{"formula": "monoclinic HfO2", "case": "nearest-neighbor Zr_Hf–C_O pair, charge +1, spin 1/2, on the O site with 3 Hf at a mean 2.08 Å, about C1 symmetry, nucleus: Hf with 7 O at 2.04 to 2.24 Å, 3.14 Å from the atom with the most spin", "xc": "DD-PBE0 on HSE06 geometries", "remark": "the isotropic part lacks core polarization", "¹⁷⁷Hf Fermi contact hyperfine interaction [MHz]": 27.9, "dipolar ¹⁷⁷Hf hyperfine coupling constant T (A∥ = a_iso + 2T) [MHz]": 1.90}